Simulation summary

- gaseous Ga(CF3), name: (trifluoromethyl)gallium: binary-encounter-Bethe (BEB) theory on Hartree-Fock orbitals with an ωB97M-V threshold (remark: this method missed its lab check) total electron ionization (EI) cross-section maximum 7.34 Å²
- β-Si3N4(0001) surface terminated with 6.0 NH2 and 6.0 NH per nm², band of the Si-N stretch of NH2 bonded to Si (mixed with the motion of the slab's own bonds; the lower in wavenumber of 2 such; one mode per cell) at the reacting site after the step Ru(chd)(CO)3 → Ru(chd)(CO)2* + CO (chd = 1,3-cyclohexadiene), 1.5 nm² surface cell: rev-vdW-DF2 (remark: such values missed their lab check in r2SCAN+rVV10; the product may have lower forms) harmonic normal-mode frequency 779 cm-1
- niobium(IV) carbide (NbC) (Fm-3m), vacancy-mediated Si diffusion, Nb-site substitutional–vacancy pair, vacancy also on the Nb site: HSE06 on r2SCAN geometries (remark: not checked against measurements; a hybrid on so coarse a k-mesh is unreliable in a metal; activation energies built on it missed their lab check) Em (3D) 3.70 eV
- Al-site Ta at the coincidence interface of NiAl(110) on O-terminated α-quartz SiO2(0001), one solute atom per 1.74 nm², with SiO2 strained 2.9% and 0.8% to fit a 15:8 surface-cell match at 30° rotation: RPBE (remark: the same calculation in r2SCAN missed its lab check; an idealized interface, with no sites tried inside the SiO2; the partner has distorted; the fracture surfaces are metastable; the conductor would break within itself first; the bare oxygen-rich face may have a lower form) ΔW_sep per solute atom (Rice-Wang), solute on the NiAl fracture surface, negative for embrittlement 0.70 eV
- alpha-Al2O3 (R-3c), Re on Al's site, net spin 1 μB at charge -1 and 0 μB at charge -2: r2SCAN + one-dimensional multiphonon theory with HSE06 coupling (remark: such values missed their lab check badly, and real capture can be far faster) direct multiphonon electron capture cross-section at 300 K, charge state -1 7e-19 cm²
- bixbyite indium sesquioxide (Ia-3), Ga_{In}–O_{i}, charge +1, spin 1/2, on the In site with 6 O at a mean 2.19 Å, about C1 symmetry, nucleus: O with 1 Ga at 1.96 Å and 3 In at 2.18 to 2.29 Å, 2.57 Å from the atom with the most spin: r2SCAN on HSE06 geometries (remark: in a test radical the isotropic part was over 25% off the all-electron value) ¹⁷O isotropic hyperfine coupling constant -7.47 MHz, anisotropic ¹⁷O hyperfine coupling constant b (A∥ = a + 2b) -6.80 MHz
- amorphous indium-zinc oxide (1:1 In:Zn), O atom (of a hydroxyl; neighbours Zn at 2.03 Å (which has 4 O), In at 2.22 Å (6 O), In at 2.41 Å (5 O); H at 0.980 Å; 0.98 Å from the defect) at interstitial H (charge +1; as a hydroxyl; nearest metals In at 2.4 Å, Zn at 2.4 Å, In at 2.7 Å, Zn at 2.7 Å and In at 2.7 Å): r2SCAN (remark: such values missed their lab check; a learned potential made the glass) ¹⁷O C_Q -4.72 MHz, quadrupolar asymmetry parameter ηQ 0.39
- (101)-oriented alpha-cristobalite SiO2 with 4.9 Q3 Si-OH surface sites per nm², band of the Si-O stretch of OH bonded to Si (mixed with the motion of the slab's own bonds; one mode per cell) at the reacting site after the step O-HfCl3* + H2Se → O-HfCl2(SeH)* + HCl (earlier: HfCl4 binds at O-H and loses Cl as HCl), 1.6 nm² surface cell: HSE06-D3(BJ) (remark: such values missed their lab check in r2SCAN+rVV10; the product may have lower forms) harmonic normal-mode frequency 954 cm-1
- hydroxylated hexagonal La2O3(0001), with 10.0 OH per nm², Cl atom (in Cl4Ta; bonded to Ta; one of 4 alike) of the adsorbed product of the step O-H* + TaCl5 → O-TaCl4* + HCl, coverage 0.83 per nm²: r2SCAN on r2SCAN+rVV10 geometries (remark: one of several forms of this termination; the surface is metastable, as it has a lower form; the product may have lower forms; a little less sure, as it converged slowly) final-state partial charge on Cl from Bader analysis, including the charge of the core hole 0.08 e, ΔN_Bader of the adsorbate (core-hole state minus ground state, overestimates charge transfer) 0.17
- a-InGaZnO (In:Ga:Zn = 2:3:1), O atom (neighbours Ga at 1.86 Å (which has 4 O), In at 2.04 Å (5 O), In at 2.31 Å (5 O); 1.98 Å from the defect) at an O vacancy (charge +2; the missing O was bonded to 1 In and 2 Ga; nearest metals Ga at 2.2 Å, In at 2.2 Å, Ga at 2.8 Å, Zn at 3.0 Å and In at 3.1 Å): LAK with a full core hole on r2SCAN geometries (remark: such values missed their lab check; a learned potential made the glass) O K-edge XAS onset shift vs. the same atom in the defect-free structure -0.54 eV, shift in the center of gravity of the O K-edge absorption relative to the same atom without the defect -0.18 eV
- aminated monoclinic HfO2(001), with 3.8 bridging NH2 and 3.8 bridging OH per nm², N atom (in C8H25N4Sn; bonded to 2 C and Sn; one of 2 alike) of reacted Sn(NMe2)4 (turned into C8H25N4Sn (with H from the slab, on Hf and N)), coverage 0.95 per nm²: PBEsol ΔSCF on r2SCAN+rVV10 geometries (remark: not checked against measurements; the surface is metastable, as it has a lower form; other products may be lower) ΔBE(N 1s) relative to N bound to 2 C and Sn in TDMASn vapor -1.35 eV
- amorphous gallium-zinc oxide (1:5 Ga:Zn), Zn atom (bonded to 4 O at 1.96 to 2.03 Å), no defects, quench #5: r2SCAN with semicore states (remark: such values missed their lab check; a learned potential made the glass) electric quadrupole interaction constant C_Q(⁶⁷Zn) 17.3 MHz
- the fourth transition state in the aqueous cleavage of the Si-N bond of Si(OSiH3)2(NH2)-NHSiH3 (a cluster model of silicon oxynitride) by HF with H3PO4, 3 further explicit waters, etchant at 1 mol/L, its parts already together, associative path; at this point: Si-O breaks: ωB97M-V/SMD//B3LYP-D4 WBI of the Si–N bond to the leaving group 0.47, IAO partial charge of the central Si 1.87 e, partial charge on the leaving nitrogen from intrinsic atomic orbital analysis -0.93 e
- gaseous InMe3(NCMe), name: (acetonitrile)trimethylindium: G0W0@ωB97X-D3(BJ)//ωB97X-D3(BJ) (remark: not checked against measurements) vertical ionization energy from occupied level 8 (counted from the HOMO, degenerate levels as one) 20.5 eV, vertical ionization energy from occupied level 9 (counted from the HOMO, degenerate levels as one) 20.9 eV, vertical ionization energy from occupied level 10 (counted from the HOMO, degenerate levels as one) 22.6 eV, vertical ionization energy from occupied level 11 (counted from the HOMO, degenerate levels as one) 22.8 eV, vertical ionization energy from occupied level 12 (counted from the HOMO, degenerate levels as one) 25.9 eV, vertical ionization energy from occupied level 13 (counted from the HOMO, degenerate levels as one) 29.7 eV
- the transition state of the gas-phase protolysis WBr5 + CH3OH → W(CH3O)Br4 + HBr, doublet path: ωB97X-D3(BJ) breaking tungsten–bromine bond distance 2.75 Å, Mayer bond index of the breaking W···Br bond 0.51, breaking hydrogen–oxygen bond distance 1.39 Å, Mayer bond index of the breaking H···O bond 0.23, length of the developing tungsten–oxygen bond 1.95 Å, Mayer bond order of the forming W-O bond 0.87
- Cu(111) without adsorbates, one impact of a neutral 50 eV Ar atom, 30° off-normal incidence, aimed along a line 0.53 Å from one top-layer Cu atom and 1.92 Å from another, substrate temperature 0 K, depths relative to the highest substrate atom, negative above it: r2SCAN molecular dynamics (remark: one trajectory, not a mean) increase in potential energy at t = 25.3 fs 28.42 eV, increase in potential energy at t = 30.3 fs 9.88 eV, increase in potential energy at t = 52.9 fs 16.59 eV, increase in potential energy at t = 74.1 fs 18.02 eV, increase in potential energy at t = 84.5 fs 18.72 eV, increase in potential energy at t = 105.2 fs 21.60 eV
- α-quartz germanium oxide, S_{O}, M_tot = 1 μ_B at q = +1, M_tot = 0 μ_B at q = 0: HISS (remark: the same atoms are lower as another defect) mass-weighted atomic displacement between the relaxed +1 and 0 charge states 2.56 amu^½ Å, largest shift in atomic position between the relaxed +1 and 0 charge states 0.15 Å
- aq. H2O2 oxidation of Ge(SiH3)2(OH)-SiH3 (Ge-Si bond, SiGe cluster model), explicit solvation by 3 extra waters, 1 molar etchant, oxidation in more than one elementary step: ωB97M-V/SMD//B3LYP-D4 (remark: this method missed its lab check) electronic energy of the first intermediate relative to the separated reactants (with the bond whole) 19.9 kJ/mol, electronic energy of the hydrogen-transfer transition state (TS2) referenced to the infinitely separated reactants 21.4 kJ mol⁻¹, electronic energy of the second intermediate relative to the separated reactants (with the bond whole) -12.0 kJ/mol, electronic energy of the third intermediate relative to the separated reactants (with the bond broken and nothing in its place) -17.5 kJ/mol
- the aqueous cleavage of the Si-Si bond of SiF-Si at a corner of a ten-atom cage cut from silicon and capped with H, as on a (111) face (a cluster model of silicon) by OH⁻ with N(CH3)4⁺, 3 further explicit waters, etchant at 1 mol/L, its parts already together, associative path: ωB97M-V/SMD//B3LYP-D4 (remark: this method missed its lab check) gas-phase electronic contribution to the activation free energy at 25 °C -55.4 kJ mol⁻¹, continuum solvation component of the Gibbs free energy barrier at 25 °C 36.2 kJ mol⁻¹, ΔZPE term of the free-energy barrier ΔG‡ at 25 °C 4.2 kJ mol⁻¹, thermal enthalpy contribution to the Gibbs free energy of activation at 25 °C 0.4 kJ mol⁻¹, −TΔS contribution to ΔG‡ at 25 °C 56.8 kJ mol⁻¹
- gas-phase reaction MoCl4(NCMe)2 → MoCl4(NCMe) + MeCN, NCMe: acetonitrile: a collision-limit estimate on CCSD(T)//PBE0-D3(BJ) (remark: not checked against measurements) log10 of the upper-bound first-order rate constant (s⁻¹) in the high-pressure limit at 200 °C 12.8
- uncovered (111) face of platinum, Hf atom (bonded to 4 N, and to 2 Pt of the surface) of intact adsorbed Hf(NMe2)4, 0.94 nm⁻² coverage: RPBE ΔSCF on r2SCAN+rVV10 geometries (remark: not checked against measurements; less sure for a transition metal in a compound) ΔBE Hf 4f7/2 + φ (ref. Hf bonded to 4 N in gaseous Hf(NMe2)4, φ of the adsorbate-free surface) 0.60 eV
- clean Au(111) single-crystal surface, ordered monolayer of the amine C10H6F17N (R-NH2 → RNH2*, R = 1H,1H,2H,2H-perfluorodecyl), molecular coverage 3.43 nm⁻², 1 per periodic cell: rev-vdW-DF2 (remark: this kind of calculation missed its lab check; such tilts were far too large; without the herringbone reconstruction) off-normal tilt of the molecular chains 37 degrees
- rhombohedral aluminum trifluoride, Ar_{i}: r2SCAN argon Bader net charge at a total defect charge of +1 0.36 e, argon Bader net charge at a total defect charge of 0 0.01 e
- ZrO2 (polar orthorhombic, No. 29) doped with Ba and Ta on 6.25% and 12.5% of the cation sites respectively, at zero stress, single quasirandom Zr26Ta4Ba2O64 supercell without domain walls, tensor axes: 1 long axis, 3 along P (P = 0 in fluorite): LDA (remark: not checked against measurements) elastic constant C44 83 GPa, elastic constant C55 84 GPa, elastic constant C66 110 GPa